[r²SCAN] Na3Nb4O12 in P1: min. optical phonon freq. = 44 cm^-1
[r2SCAN+rVV10] Dy2MgTiO6 in P21/c: min. optical phonon freq. = 85 cm^-1, ω_max(Γ) with LO–TO splitting = 716 cm^-1, combined spectral width of the hyperbolic regions = 306 cm^-1, wavenumber of the lowest infrared-active vibration = 108 cm^-1
[r²SCAN] Ca2Au6Si3 in R-3c: min. optical phonon freq. = 31 cm^-1, frequency of the highest optical mode at q = 0 neglecting LO–TO splitting = 336 cm^-1, in-phase vibration frequency of Ca and its periodic replicas = 150.1 cm^-1
[r2SCAN+U] BaV4O9 in P2/c: min. optical phonon freq. = 63 cm^-1
[r2SCAN+U] FeTiO3 in P-1: min. optical phonon freq. = 171 cm^-1
[r2SCAN+U] Al2VO5 in Cmcm: min. optical phonon freq. = 137 cm^-1
[r2SCAN+U] Gd2MoO6 in I41/acd: min. optical phonon freq. = 35 cm^-1
[r²SCAN] Rb3ScNb2O8 in P-3m1: min. optical phonon freq. = 36 cm^-1, width of the range with a negative dielectric constant within the 770–1250 cm⁻¹ window = 47.5 cm^-1
[r2SCAN+U] Ti2VO5 in C2/c: min. optical phonon freq. = 154 cm^-1
[r2SCAN+U] beta-VTeO4: min. optical phonon freq. = 56 cm^-1
[r2SCAN+rVV10] BiSbTe3 in R3m: min. optical phonon freq. = 42 cm^-1, ω_max(Γ) with LO–TO splitting = 166 cm^-1
[r2SCAN+U] NiWO4 in P2/c: min. optical phonon freq. = 99 cm^-1
[r²SCAN] glaserite-type K3ScV2O8: min. optical phonon freq. = 50 cm^-1, width of the range with a negative dielectric constant within the 770–1250 cm⁻¹ window = 53.8 cm^-1
[r2SCAN+rVV10] NaInSe2 in R-3m: min. optical phonon freq. = 99 cm^-1, ω_max(Γ) with LO–TO splitting = 229 cm^-1
[r2SCAN+U] FeV2O6 in C2/c: min. optical phonon freq. = 66 cm^-1
[r²SCAN] FeZrSbO6 in P21/c: min. optical phonon freq. = 64 cm^-1